Mg2TaPd9 in P4/mmm was studied in r²SCAN+SOC, where its electronic DOS in a window of about ±0.4 eV centered on the Fermi energy equals 0.657 states/eV per atom.
Within DFT-r2SCAN, CsLiSnCl6 in P312 (remark: doubtful) is found to have a hole effective mass mh* harmonically averaged over directions of 5.026 m_0.
Within PET-OMAD-S (machine-learned potential), a K-for-Sr substitution in Sr2Pd6Ge3 in P31m (1 in 6) is found to have a substitution energy E_sub of 2.07 eV.
Within DFT-r2SCAN, P substituting for Se (site 3 of 3) in In6GaTe4Se3 in Cm (1 in 9) is found to have an electronic DOS in a window of about ±0.4 eV centered on the Fermi energy of 0.372 states/eV per atom.
CaMg2S3 in P-3m1 was studied in N12, where its Debye characteristic temperature from elastic data equals 516.9 K.
The (110) surface plane of PtAuAg2 in Pmm2 (6.9 Å film) was studied in vdW-DF-cx (remark: doubtful: it includes the strain energy of another functional's geometry), where its surface energy per unit area equals 1.47 J m⁻².
Nb substituting for Al (site 3 of 3) in Al4CO4 in Cmc21 (4.17% Nb) was studied in HISS (remark: doubtful: differences from other cells or methods may come from unequal k-meshes, smearings or other settings), where its largest local magnetic moment (spin contribution) equals 0.945 Bohr magnetons.
The (010) surface plane of Al2BiSbO8 in Cmmm (9.8 Å film) was studied in DFT-r2SCAN, where its theoretical VBM–CBM gap equals 1.22 eV.
Zr2CuAu3 in P4mm was studied in DFT-PBEsol, where its electronic DOS in a window of about ±0.4 eV centered on the Fermi energy equals 0.513 states/eV per atom.
Within OFR2, Hg4Ag4Pd in I4/mmm is found to have a theoretical VBM–CBM gap of 0.00 eV.
Within GAM, the (110) surface plane of TiNi3Zn2 in P4/mmm (7.7 Å film) is found to have a workfunction of 4.09 eV.
When undoped YVO4 (I41/amd) is measured, the optical gap is 4.0 eV (absorption edge, approximate). A Ni-for-vanadium substitution in YVO4 in I41/amd (1 in 8) was studied in BEEF-vdW, where its theoretical widest DOS gap near the Fermi level EF equals 1.827 eV and its theoretical energy separation between the highest filled and lowest empty states equals 0.405 eV.
Within DFT (LDA), a Mn-for-Sb substitution in LaYSbTe in R3m (1 in 7) is found to have an electronic DOS in a window of about ±0.4 eV centered on the Fermi energy of 0.470 states/eV per atom.
An Ag-for-W substitution in monoclinic WP2 (16.7% Ag) was studied in optB88-vdW, where its electronic DOS in a window of about ±0.4 eV centered on the Fermi energy equals 0.356 states/eV per atom.
A Ni-for-Zr substitution in t-ZrO2 (1 in 8) was studied in BLYP, where its total magnetization of the cell equals 4 Bohr magnetons and its largest local magnetic moment (spin contribution) equals 2.005 Bohr magnetons.
C15 ZrCo2 was studied in MS-B86bl, where its electronic DOS in a window of about ±0.4 eV centered on the Fermi energy equals 1.211 states/eV per atom.